First-principles data

At the LDA level, ZnAlAsS (R3m) shows an electron effective mass m* of 0.15 m_0.
At the LDA level, HfInLiPt (F4̄3m) shows an electron effective mass m* of 1.46 m_0.
According to PBEsol, MgN₄Th₂Zn (Pmm2) has an electron effective mass m* of 0.27 m_0.
At the rMS-RPBEl level, AgBS₂ (I4̄2d) shows an electron effective mass m* of 0.38 m_0.
According to r²SCAN+D3(BJ), BiInSb₂Se₆ (Cm) has an electron effective mass m* of 0.24 m_0.
According to PBEsol, In2Al4AsP3Sb2 (C2) has an electron effective mass m* of 0.11 m_0.
At the MVS level, LiPdSnY (F4̄3m) (remark: doubtful: the gap is so narrow that the bands may be inverted) shows an electron effective mass m* of 0.48 m_0.
According to PBEsol, CaCdF₄ (I4₁/amd) has an electron effective mass m* of 0.52 m_0.
At the r²SCAN+D3(BJ)-ATM level, AlLuO₇Si₂ (C2) shows an electron effective mass m* of 0.47 m_0.
According to GLLB-SC, SrCaSi (F-43m) has an electron effective mass m* of 0.52 m_0.
At the TASK level, Br₄CdLi₂ (P4̄2m) shows an electron effective mass m* of 0.49 m_0.
At the r2SCAN level, Ag₂HfHgSTe₃ (Cm) shows an electron effective mass m* of 0.35 m_0.
According to PBEsol+D3(BJ), K₅PS (P4/mmm) has an electron effective mass m* of 0.23 m_0.
According to PBEsol, AsCdScSe (R3m) has an electron effective mass m* of 0.19 m_0.
At the v2-sregTM level, Ba2SrPbTe2S2 (P2/m) (remark: doubtful) shows an electron effective mass m* of 0.47 m_0.
According to r2SCAN, CsLi2Sb (Fm-3m) has an electron effective mass m* of 0.40 m_0.